Simulation summary

Ge<sub>3</sub>Si<sub>3</sub>N<sub>8</sub> in No. 5, -1.5% uniaxial strain along [001] / DFT (PBEsol) / longest distance from N to its first shell of neighbours 1.871 Å / mean transverse strain 0.528 %
YScIn<sub>2</sub>N<sub>4</sub> in No. 47, +1% uniaxial strain along [001] / DFT (PBEsol) / longest distance from N to its first shell of neighbours 2.402 Å / mean transverse strain -0.211 %
Y<sub>6</sub>ScInN<sub>8</sub> in No. 10, -0.5% biaxial strain in the (001) plane / DFT (PBE) / longest distance from N to its first shell of neighbours 2.451 Å / strain normal to the (001) plane 0.250 %
InAl<sub>2</sub>N<sub>3</sub> in No. 8, +1.2% biaxial strain in the (010) plane / DFT (PBE) / longest distance from N to its first shell of neighbours 2.200 Å / strain normal to the (010) plane -0.749 %
CeNO<sub>4</sub> in No. 63, +3% uniaxial strain along [100] / DFT (PBE) / longest distance from N to its first shell of neighbours 1.297 Å / mean transverse strain -0.675 %
InGa<sub>2</sub>N<sub>3</sub> in No. 8, -1.5% biaxial strain in the (001) plane / DFT (PBEsol) / longest distance from N to its first shell of neighbours 2.143 Å / strain normal to the (001) plane 0.880 %
Ga5AlN6 in Cm, -3.6% uniaxial strain along [010] / DFT (PBE) / longest distance from N to its first shell of neighbours 1.984 Å / mean transverse strain 0.817 %
AlBN<sub>2</sub> in No. 25, at 3 GPa / r2SCAN+rVV10 / longest distance from N to its first shell of neighbours 1.552 Å / change in volume -6.524 %
Ti<sub>4</sub>V<sub>3</sub>MoN<sub>4</sub> in No. 25 / DFT (PBEsol) / longest distance from N to its first shell of neighbours 2.096 Å
InGaN<sub>2</sub> in No. 26, +1.5% uniaxial strain along [010] / DFT (PBEsol) / longest distance from N to its first shell of neighbours 2.172 Å / mean transverse strain -0.434 %
YScAl<sub>2</sub>N<sub>4</sub> in No. 10, -1.5% biaxial strain in the (001) plane / DFT-LDA / longest distance from N to its first shell of neighbours 2.268 Å / strain normal to the (001) plane 0.659 %
Sc3Al2N5 in Immm, +1% biaxial strain in the (001) plane / DFT (PBEsol) / longest distance from N to its first shell of neighbours 2.247 Å / strain normal to the (001) plane -0.413 %